Formula & Space group & System & Theory & Calculated minimum direct band gap [eV] \\
\hline
Na$_{6}$OTe$_{2}$ & No. 164 & (10-10) face, t$_{film}$ = 17.6 Å & HSE12s & 2.063 \\